Simulation summary

Q: What does r²SCAN give for monoclinic CsLi$_2$(OH)$_3$ (P2$_1$/m)?
A: The averaged Cs self-IFC is 47 N/m, the averaged Li self-IFC is 80 N/m, the averaged O self-IFC is 334 N/m and the averaged H self-IFC is 282 N/m.

Task: estimate the r²SCAN result for wolframite-type scandium tantalate (at T = 300 K).
Answer: median mean free path (MFP) of heat-conducting phonons 42 nm, median group velocity of heat-carrying phonons 2.9 km/s and median relaxation time of heat-carrying phonons 13 ps

Q: What does r2SCAN and HSE06 give for trigonal PdPtTeO$_6$ (P-31c)?
A: The largest ω$_{LO}$ among the polar modes is 666 cm⁻¹.

Task: estimate the HSE result for monoclinic Rb$_2$Se$_2$O$_7$ (C2/c).
Answer: ε$_∞$ 2.41, optical refractive index 1.55, birefringence Δn 0.054, optical reflectivity at photon energies below E$_g$ 0.047 and electronic contribution to the polarizability 15.3 Å³ per formula unit